First-principles data

Formula	Symmetry	Functional	Density of electronic states at εF [per eV per atom]
hexagonal SmNiAs	P-6m2	r2SCAN	0.55
hexagonal UIrGa	P-62m	r2SCAN	0.53
monoclinic Y4Mg3Ir2	P2/m	r2SCAN	0.71
hexagonal Nb2V3Ni	P63/mmc	r2SCAN	1.09
cubic Ba2AmOsO6	Fm-3m	r2SCAN	0.081
monoclinic Zr4SnTe5	C2/m	r²SCAN+rVV10	0.43
orthorhombic Lu3Tl5	Cmcm	r2SCAN	0.47
cubic Ba3Bi4O12	Im-3m	r2SCAN	0.081
tetragonal Y5ZnSi2	I4/mcm	r2SCAN	0.70
rhombohedral Ba2PtZn6Al	R-3m	r2SCAN	0.43
hexagonal Hf4GaSnN2	P-6m2	r2SCAN	0.36
tetragonal Cu3Ag	P4/nmm	r2SCAN	0.29